crystal & symmetry & case & theory & remark & result \\
\hline
La2Ag4InGa3 & P-4m2 & Si substituting for In, 1 in 4 & PBEsol & - & density of states within about 0.4 eV of the Fermi level 0.579 states/eV per atom \\
FePd2O6 & - & Ni substituting for Pd in a sheet, 1 in 8 & r2SCAN & doubtful: the cells may be in different spin or electronic states, so their differences needn't come from the stated change & lattice constant a 5.102 Å; height between the outermost atoms 1.945 Å; mean distance from the doped site to its 6 nearest neighbours 1.884 Å; change in area per atom -4.072 % \\